Simulation summary

Q: What does LAK on r2SCAN geometries give for a Ga atom (bonded to 4 O; 3.32 Å from the defect) at an O vacancy (charge +2; the missing O was bonded to 1 In, 2 Ga and 1 Zn; nearest metals In at 2.4 Å, Ga at 2.5 Å, Zn at 2.5 Å, Ga at 2.7 Å and Ga at 3.3 Å) in amorphous InGaZnO4 of low density (5.53 g/cm³) (remark: such values missed their lab check; a learned potential made the glass)?
A: The quadrupole coupling C_Q of ⁷¹Ga is -14.9 MHz.